Simulation summary

h-boron nitride [P6_3/mmc], H_i, C_3v configuration in the -1 charge state, lattice constants fixed at measured values
functional: PBEsol
hydrogen–boron bond distance in the defect center: 1.223 Å

diamond cubic silicon [Fd-3m], nearest-neighbor B_Si–H_i pair, q = 0, C3v
functional: HSE06 at r²SCAN's lattice
H–B bond length at the defect (64-site supercell, single k-point): 1.331 Å